Computed values

rev-vdW-DF2 gives the splitting of surface-bound (CH3)3CNH2 into surface-bound CH3C(CH2)(CH3)NH2 and H on the iridium (111) surface already carrying 1.9 ethylcyclopentadienyl ligands per square nanometer (A = 1.61 nm²) a breaking C-H bond distance at the TS of 1.49 angstrom, a magnitude of the TS imaginary frequency with the slab atoms held fixed of 870 cm⁻¹, a net QTAIM charge on the adsorbate in the transition state of 0.14 e and a ZPE correction to Ea,fwd of -0.14 eV.

ωB97M-V/SMD//B3LYP-D4 gives the second intermediate of Ge-Si bond breaking in the aqueous etching of SiGe by HF (modeled with the Ge(SiH3)(OH)F-SiH3 cluster) (3 further explicit waters, etchant at 1 mol/L, associative path; at this point: with the bond broken and a new group on the center) an IAO net charge q(Ge) of the central atom of 1.42 e and an IAO-derived partial atomic charge on the Si being displaced of -0.20 e.

RPBE//r2SCAN+rVV10 predicts that the reaction N-H* + N-ZnEt* → (N)2Zn* + C2H6 (later ligand exchange; following N-H* + ZnEt2 → N-ZnEt* + C2H6; the grafted Zn is bonded to one N and one NH2 of the surface) on (0001) surface of β-Si3N4 covered with NH2 (6.0 nm⁻²) and NH (6.0 nm⁻²) (simulation cell of area 1.50 nm²) (remark: r2SCAN+rVV10 missed its lab check on barriers; a lower path may exist; may be largely strain) has an Ea of 1.57 eV and a reverse barrier from the adsorbed products of 1.39 eV.

HSE06 on r2SCAN+rVV10 geometries gives Y,Nb-codoped polar orthorhombic HfO2 (Pca2₁) with 6.25% Y and 6.25% Nb on the cation sites ((001) film with εxx = εyy = -2% in the film plane, one Hf28Y2Nb2O64 SQS supercell, homogeneous reversal, former spacer layers carrying the polarization afterwards and former polar layers acting as spacers) a computed energy band gap (at the transition state) of 4.71 eV.

r²SCAN gives the substitutional-interstitial Si-N pair (Si on the Mo site) in molybdenum (space group #229) (supercell with 108 lattice sites) (remark: not checked against measurements; the interaction reaches far, so further shells and periodic images may matter; only an order of magnitude, with no vibrational entropy) a log10 of the equilibrium association constant K = [XY]/([X][Y]) in dilute solution at 100 °C (pair and free-solute concentrations per host atom) of 9.9 and a log10 of the equilibrium association constant K = [XY]/([X][Y]) in dilute solution at 400 °C (pair and free-solute concentrations per host atom) of 5.6.

r2SCAN on r2SCAN+rVV10 geometries gives an O atom (bonded to C, and to Zr of the surface; O-C 1.19 Å, O-surface Zr 2.37 Å) of intact adsorbed CoCp(CO)2 on bare m-ZrO2(-111) surface (adsorbate coverage of 0.75 per nm²) a ground-state Bader charge of O of -1.27 e.

CCSD(T)//ωB97X-D3(BJ) predicts that the gas-phase dissociative ionization e⁻ + FeCpCl → FeCl⁺ + Cp + 2 e⁻ (remark: not checked against measurements) has a thermochemical threshold Eth(0 K) of 12.03 eV.

DD-RSH-CAM predicts that substitutional rhenium on the zinc site (Re_Zn) in MgZn3Se4 (space group #215) (ordered alloy) (remark: spin-orbit coupling matters here, and is left out; less sure for a partly filled d or f shell) has a trap level Et − Ev (+2/+1) of 0.83 eV, a trap depth Ec − Et (+2/+1) of 2.54 eV, a trap level Et − Ev (+1/0) of 1.49 eV and a trap depth Ec − Et (+1/0) of 1.88 eV.

RPBE//rev-vdW-DF2 gives SiCl4 adsorbed on the mixed cobalt/silicon-terminated (100) face of CoSi already covered with 6.8 chlorine atoms per square nanometer (A = 1.17 nm²) (remark: the same calculation in rev-vdW-DF2 missed its lab check on clean surfaces; it binds differently on the clean surface) a weakening of adsorption relative to the clean surface (positive if weaker) of 0.02 eV.

RPBE on r2SCAN geometries predicts that Os migration by the vacancy mechanism in RhAl (space group Pm-3m) (on Rh's site, paired with a vacancy of Rh) (remark: the same calculation in r2SCAN missed its lab check) has an activation energy of diffusion at a fixed vacancy concentration of 4.29 eV.

r²SCAN predicts that Co interstitial at the (111) coherent twin boundary in germanium (space group #227) (in the q = +1 charge state) (remark: not checked against measurements) has a segregation energy at the lowest-energy site in the fault (negative = bound) of -0.046 eV.

rev-vdW-DF2 gives Sc(Me-amd)Cp2 adsorbed on Al/Sc-terminated Al3Sc(111) precovered with 6.9 CH3 per nm² (2.03 nm² cell, Me-amd: N,N'-dimethylacetamidinate) a net QTAIM charge on the adsorbate of -0.03 e, a work-function difference between the surface with and without the adsorbate of 0.00 eV and a highest harmonic vibrational frequency of the adsorbate of 3149 cm⁻¹.

B2GP-PLYP-D3(BJ)//ωB97X-D3(BJ) predicts that dissociative electron attachment to gas-phase Mn(CF3)(CO)5 producing Mn(CO)5⁻ and CF3 (remark: not checked against measurements; the double hybrid and the other functionals disagree) has a thermochemical threshold Eth(0 K) of -1.73 eV.

TASK on r2SCAN geometries gives anatase TiO2 (I41/amd) with Sn at 3.12% of the Ti positions and a dopant density of 9.1 × 10²⁰ /cm³ (non-SOC calculation, ordered array of neutral impurities, host at its undoped r2SCAN lattice constants) (remark: not checked against measurements) an Ω_cell × rms electron–dopant matrix element Mkk′ for k and k′ 0.66 Å⁻¹ apart at 0.12 eV from the band edge of 61 eV Å³.

r²SCAN gives Co substituting for Cu at the coincidence interface of Al-terminated θ-CuAl2(001) with Ta-terminated WC-type TaN(0001) (solute on an Cu site 3.1 Å from the interface, one per 1.08 nm², 3:15 cell match, 15° rotation, TaN strain 0.1% and -3.7%) (remark: not checked against measurements; an idealized interface, with no sites tried inside the TaN) a ΔE_seg from a substitutional site in bulk CuAl2 (negative = attractive) of 0.05 eV.

HSE gives interstitial carbon (C_i) in silicon-I (net spin moment: 1 μB for charge +1, 0 μB for charge 0) (remark: such values missed their lab check) a structural relaxation energy of the q = +1 state from the atomic positions of the q = 0 state of 0.10 eV, a dimensionless Huang–Rhys coupling constant S for the defect relaxing in charge state +1 from its charge 0 geometry of 3.2, an effective vibrational energy ħΩ of the charge +1 state along the +1/0 configuration coordinate of 33 meV, a structural relaxation energy of the q = 0 state from the atomic positions of the q = +1 state of 0.11 eV, a dimensionless Huang–Rhys coupling constant S for the defect relaxing in charge state 0 from its charge +1 geometry of 3.1 and an effective vibrational energy ħΩ of the charge 0 state along the +1/0 configuration coordinate of 35 meV.

r²SCAN predicts that ordinary-density a-SiO2 from a bond-switching model, with one extra Ag atom (in charge state 0, mean value across supercells) (remark: the glass is a bond-switching model) has a Bader charge of Ag at the start of migration of 0.10 e, a total magnetization at the starting point of the migration path of 1 μ_B, a nearest-neighbour distance of Ag in the initial state of migration of 3.21 angstrom and a deformation energy of the glass, initial site of the hop of 0.00 eV.

HSE gives Cu on Zn's site next to a vacancy of Zn in wurtzite ZnO (space group P63mc) (net spin 2 μB at charge -1 and 1 μB at charge -2, in a metastable form at charge -1) (remark: such values missed their lab check) a spectral width of the emission at T = 0 K (e⁻ capture, initial q = -1) of 0.40 eV.

rev-vdW-DF2 gives Al(N(CH3)2)3 adsorbed on Al/Ni-terminated NiAl(110) precovered with 21.9 Ni per nm² (A = 1.64 nm²) (remark: the program warned about an electronic state) a net QTAIM charge on the adsorbate of 0.43 e, a work-function difference between the surface with and without the adsorbate of -1.19 eV and a highest harmonic vibrational frequency of the adsorbate of 3090 cm⁻¹.

DD-PBE0 on HSE06 geometries gives Tc on Ga's site in InGaZnO4 (space group P2/m) (Ga and Zn ordered in rows, charge +1, spin 3/2, about Cs symmetry, nucleus: O with 1 Ga at 1.87 Å, 1 Tc at 1.96 Å and 1 Zn at 2.05 Å, 1.96 Å from the atom with the most spin, mean of 2 alike) a ¹⁷O Fermi contact term of -16.7 MHz, a uniaxial hyperfine constant b of the oxygen-17 nucleus (A∥ = a + 2b) of 4.06 MHz, a CQ(¹⁷O) of 5.04 MHz and a local spin population from Voronoi analysis of 0.133 electrons.

r2SCAN+rVV10 gives the reaction Si-O + HCl → Si-Cl + H-O of one molecule with one Si-O bond in amorphous SiO2 of ordinary density, built by bond switching (at one 1.62 Å bond picked as typical, with the attacked Si bonded to 4 O, and the leaving O to 2 Si at an angle of 156° to the bond) (remark: the glass is a bond-switching model) a zero-point energy correction to the pre-reaction complex energy (relative to the free gas and the empty glass) of 0.05 eV.

PBEsol on r2SCAN+rVV10 geometries predicts that a free-standing (001) film of 6 cation layers cut from polar orthorhombic (Pca21) ZrO2 (polar axis c, 1×2 cell, with 2 × (OH⁻ added on the positive face and H⁺ added on the negative face), doped with 1 Ba for Zr and 1 O vacancy per 53 Å² cell, dopants in the outermost cation layer at the polarization's negative face) (remark: not checked against measurements; includes a lasting rearrangement of the host; sensitive to the arrangement of H) has a doping-induced change in the vacuum level difference (positive polar surface minus negative polar surface) of -0.55 eV.

r²SCAN gives an O atom (bonded to 1 Ga and 3 Zn; 3.63 Å from the defect) at an O vacancy (charge 0; the missing O was bonded to 4 Zn; nearest metals Zn at 1.6 Å, Zn at 1.8 Å, Zn at 1.9 Å, Zn at 2.6 Å and Ga at 3.5 Å) in amorphous In-Ga-Zn oxide (In:Ga:Zn = 1:3:6) (remark: not checked against measurements; a learned potential made the glass; with the core hole its sign may differ) an initial-state O 1s core-level binding energy shift relative to the O average in the defect-free film of 0.20 eV and an initial-state ΔBE(O 1s) vs. the same atom without the defect of -0.17 eV.

LAK on r2SCAN geometries predicts that a hydroxyl's O at interstitial H (charge -1; with two electrons trapped on metals) in amorphous In-Ga oxide (In:Ga = 1:1) (remark: such values missed their lab check; a learned potential made the glass; some sites may ionize in a larger cell; some sites aren't minima in HSE06; most sites include a lasting rearrangement of the glass; most sites are probably less stable than at charge +1) has a ¹⁷O NQCC magnitude abs(C_Q), averaged over the 7 sites where it is bonded to 3 In of 5.33 MHz and a mean absolute nuclear quadrupole coupling constant C_Q of oxygen-17 across the 7 sites bonded to 1 indium and 1 gallium neighbours of 6.30 MHz.